Computed values

YAgIn₆ intermetallic (Cmmm) | r2SCAN | average partial charge on yttrium by Bader partitioning 1.49 e | average partial charge on silver by Bader partitioning -0.40 e | average partial charge on indium by Bader partitioning -0.18 e
B2 MgYb | r2SCAN | plasma energy ħω_p 4.41 eV | square root of the mean-square Fermi velocity 4.26 ×10⁵ m/s | bulk resistivity × electron mean free path 12.5 ×10⁻¹⁶ Ω m²
zirconium tantalum germanide Zr₂TaGe₂ (P4/mbm) | r2SCAN | EFG tensor eigenvalue Vzz for Zr -4.18 ×10²¹ V/m² | η of the EFG at Zr 0.61 | magnitude of CQ(Zr) 17.8 MHz | highest-frequency Zr NQR line 5.02 MHz | EFG tensor eigenvalue Vzz for Ta 0.57 ×10²¹ V/m² | η of the EFG at Ta 0.00
manganese copper germanide MnCu₁₄Ge (Amm2) | r2SCAN | smallest copper–copper separation d_min 2.51 Å | minimum Cu–Ge interatomic distance 2.54 Å | minimum Mn–Ge interatomic distance 2.55 Å
calcium cobalt oxide Ca₃Co₂O₆ (C2/c) | r2SCAN+U | energy separation to the next valence band of the same spin 0.00 eV
C7H10CoN2O11 (P-1) | r2SCAN+U+rVV10 | mean atomic volume 9 Å3/atom
TiCuAuZn (F-43m) | r2SCAN | unscreened Drude plasma energy 3.76 eV | lowest plasmon frequency 13.54 eV | onset of interband transitions 0.46 eV | solar absorptivity of the opaque material 48 % | T_lum (film thickness 10 nm) 37 % | average interband ε₂ between 800 and 2500 nm 33
lithium manganese titanium sulfide Li₂MnTi₂S₆ (C2/m) | r2SCAN | number of 3d electrons per manganese atom in filled states 5.3 | barycentre of the filled part of the Mn 3d band referenced to the valence band edge Ev -3.09 eV | number of 3d electrons per titanium atom in filled states 2.6 | number of 3p electrons per sulfur atom in filled states 4.8 | barycentre of the filled part of the S 3p band referenced to the valence band edge Ev -3.34 eV
cesium gold chloride Cs₃AuCl (P2₁/m) | r2SCAN+rVV10 | average partial charge on cesium by Bader partitioning 0.65 e | average partial charge on gold by Bader partitioning -0.95 e | average partial charge on chlorine by Bader partitioning -0.87 e
Fe₃Rh intermetallic (Fm3̄m) | r2SCAN + SOC | spin contribution to the magnetization 2.22 T [experimental value: Fe0.75Rh0.25 (alloy): saturation moment per atom = 2.39 μB (0 K)]
ZnCaGeO₄ (Cmcm) | r2SCAN shifted to the HSE06 gap | a-axis refractive index at 589 nm 1.77 | nb(589 nm) 1.83 | refractive index nc at 589 nm 1.84
MgAgZn2 (I-4m2) | r2SCAN | reflectance at 450 nm 76 % | reflectance at 550 nm 79 % | reflectance at 633 nm 75 % | reflectance at 650 nm 75 %
C₉H₁₃CuN₄S₄ (P1̄) | r2SCAN+rVV10 | VB1–VB2 splitting 0.06 eV
ScGeTaO₆ (P4₂nm) | HSE06 | calculated smallest direct gap 4.06 eV | calculated energy gap including spin-orbit interaction 4.06 eV | calculated spin-orbit-corrected direct band-gap energy 4.06 eV
CaZrN2 (R-3m) | r2SCAN shifted to the HSE06 gap | refractive index n (λ → ∞) 2.78 | ε∞ 7.72 | 589 nm refractive index 3.39 | zero-frequency electronic birefringence Δn(0) 0.164 | Δn at 589 nm 0.235 | E_onset (direct absorption, α = 1/μm) 2.13 eV
cesium octahydridotriborate (Cmcm) | r2SCAN | hole mass parallel to the c-axis 1.7 m_0 | hole mass along the a-axis 3.9 m_0 | hole effective mass along [010] 38 m_0